According to PET-OMat-S (machine-learned potential), SrAu3Ga2 (space group P6/mmm) has an average volume per atom of 21.2 Å³/atom.